DFT results

[r2SCAN meta-GGA] rhombohedral MoB2(10-14) surface, slab: large: DFT-r2SCAN H2O adsorption energy = -0.65 eV, DFT-r2SCAN NH3 adsorption energy = -0.99 eV, r2SCAN adsorption energy difference (H2O minus NH3) = 0.34 eV